According to PET-OMAD-S+D3(BJ) (machine-learned potential), rhombohedral Ag3VSSe3 [R3m] has a ΔHf of -0.2 eV atom⁻¹. According to MACE-MPA-0 (machine-learned potential), tetragonal Ti-Au-Ag compound Ti4AuAg [P4/mmm] has a ΔHf of -0.2 eV atom⁻¹. At the PET-MAD-S 1.6 (machine-learned potential) level, tetragonal RbK3Ag4Se4 (rubidium potassium silver selenide) [I4mm] shows a ΔHf of -0.8 eV atom⁻¹. According to RPA@r2SCAN, tetragonal Ta-Cu compound Ta2Cu [I4/mmm] has a ΔHf of 0.1 eV atom⁻¹.